DFT results

We ran DFT-PBEsol on Cr on Al's site in wurtzite AlN [P63mc] (neutral, 3 unpaired electrons) (remark: from a small supercell, whose images affect the defect strongly; the force constants are rough; sensitive to a small gap between the defect's levels) and found that its force constant k of the Cr–N stretch (2 nearest N atoms) is 8.7 eV/Å², its Cr–N stretching force constant for the 3rd nearest N atom is 6.5 eV/Å² and its spring constant along the line from chromium to the 4th closest nitrogen atom is 8.4 eV/Å².